Simulation summary

r²SCAN predicts that the (110) surface of luzonite Ga3AlAs4 (space group P-43m) (ending in GaAlAs2 over Ga2As2, from the bulk band edges) has an E_vac − E_CBM of 3.94 eV.